- CsCuSe2 [Pmmm]: r2SCAN bulk modulus B 29 GPa
- Ca5Hg3 [I4/mcm]: r2SCAN bulk modulus B 32 GPa
- BaCd2O3 [Imm2]: r2SCAN bulk modulus B 100 GPa
- Pr2AgSi3 [P6/mmm]: r2SCAN bulk modulus B 93 GPa
- In2(CN2)3 [R-3c]: r2SCAN+rVV10 bulk modulus B 81 GPa
- K2NaAlAs2 [Ibam]: r2SCAN bulk modulus B 25 GPa
- RbCu4Se3 [P4/mmm]: PBEsol bulk modulus B 46 GPa
- double perovskite tricalcium tellurate: r2SCAN+rVV10 bulk modulus B 130 GPa